Formula & Symmetry & Case & Method & Result \\
\hline
Ta2Nb2AsP3 & Pm & 2 + 2 superlattice & PBE & mean distance from Nb to its 6 nearest neighbours 2.565 Å; mean distance from Ta to its 6 nearest neighbours 2.565 Å \\
monoclinic HfTiTaNbN$_4$ & #10 & (1+1) SL & r2SCAN & mean distance from Nb to its 6 nearest neighbours 2.220 Å; mean distance from Ta to its 6 nearest neighbours 2.224 Å \\
monoclinic NbWS$_2$Se$_2$ & #6 & - & r2SCAN+D3(BJ) & mean distance from Nb to its 6 nearest neighbours 2.515 Å \\